First-principles data

polar orthorhombic (Pca21) HfO2 with Al on 3.12% of the cation sites and Ta on 3.12% of the cation sites, zero external stress, single Hf30AlTaO64 SQS cell, concerted ferroelectric switching by O migration across the cation layers via Pbcm by HSE06 on r2SCAN+rVV10 geometries -> calculated VBM–CBM gap (at the transition state) 5.38 eV
monoclinic (P21/c) HfO2 with Dy on 12.5% of the cation sites and compensating vacancies on 3.12% of the O sites, stress-free, one quasi-random Hf28Dy4O62 cell by DFT-HSE06 (remark: not checked against measurements; 4f levels left out) -> calculated VBM–CBM gap (counting any defect levels) 5.32 eV
layered hexagonal (held flat) Ga0.75Sc0.25N with In on 2.08% of the cation sites, stress-free, one quasi-random Ga35Sc12InN48 cell by DFT (LDA) (remark: the same calculation in HSE06 missed its lab check) -> calculated VBM–CBM gap (counting any defect levels) 1.76 eV
P42/nmc ZrO2 containing 6.25 cation% Sn and non-compensating O vacancies on 3.12% of the O sublattice, 0 GPa, Zr30Sn2O62 quasirandom supercell, single configuration by HSE06 on r2SCAN+rVV10 geometries (remark: not checked against measurements) -> calculated VBM–CBM gap (counting any defect levels) 3.76 eV
polar orthorhombic (Pca21) HfO2 with Mg on 3.12% of the cation sites and compensating vacancies on 1.56% of the O sites, uniform switching with polar-spacer interchange, (001) film, ε_biax = +3%, one quasirandom Hf31MgO63 cell by HSE06 on r2SCAN+rVV10 geometries -> calculated VBM–CBM gap (at the transition state) 5.37 eV
Sc-doped layered hexagonal AlN (50% of cation sites, layers held flat), epitaxial constraint: wurtzite-phase (0001), biaxial strain +2%, single quasirandom configuration, Al24Sc24N48 by HSE06 on r2SCAN+rVV10 geometries (remark: this method missed its lab check) -> calculated VBM–CBM gap (counting any defect levels) 2.11 eV
layered hexagonal (held flat) GaN with Ca on 16.7% of the cation sites and Hf on 16.7% of the cation sites, stress-free, one quasi-random Ga32Ca8Hf8N48 cell by HSE06 on r2SCAN+rVV10 geometries (remark: this method missed its lab check) -> calculated VBM–CBM gap (counting any defect levels) 2.33 eV
180° domain wall on the (100) plane of Pca2_1 Hf0.5Zr0.5O2, with the tetragonal pattern kept and the polar layers shifted by half a cell, cations ordered in planes that alternate along a by HSE06 on r2SCAN+rVV10 geometries (remark: not checked against measurements) -> calculated VBM–CBM gap (of a single domain, on the supercell's k-mesh) 5.73 eV, calculated VBM–CBM gap (with the walls, on the supercell's k-mesh) 5.69 eV, VBM shift relative to a single domain 0.00 eV, conduction band minimum relative to that of a single domain -0.04 eV
wurtzite AlN with Zn on 25% of the cation sites and Zr on 25% of the cation sites, stress-free, one quasi-random Al24Zn12Zr12N48 cell, lowest unconstrained path found for polarization reversal in 48 formula units by HSE06 on r2SCAN+rVV10 geometries -> calculated VBM–CBM gap (at the transition state) 2.75 eV
bilayer of WSSe (Se-W-S from the bottom) on MoSSe (Se-Mo-S from the bottom) in AbA BcB stacking, site letters run upward, cations lowercase and anions uppercase, layers constrained to equal in-plane lattice constants by HSE06 on r2SCAN+rVV10 geometries (remark: not checked against measurements) -> calculated VBM–CBM gap 1.03 eV
m-HfO2 (P21/c) with Si on 12.5% of cation sites, arranged so the dopants fill neighbouring cation planes in turn, the planes normal to the polar phase's b axis, relaxed lattice, Hf28Si4O64 simulation cell by DFT-PBEsol (remark: not checked against measurements; the monoclinic phase is strongly distorted) -> calculated VBM–CBM gap (counting any defect levels) 3.97 eV
O-deficient monoclinic HfO2 (P21/c) with 3.12% of O sites vacant and uncompensated, in its most stable orientation for a coherent match to the (001) plane of the polar polymorph under +2% biaxial strain, Hf32O62 supercell by r2SCAN+rVV10 (remark: not checked against measurements) -> calculated VBM–CBM gap (counting any defect levels) 1.41 eV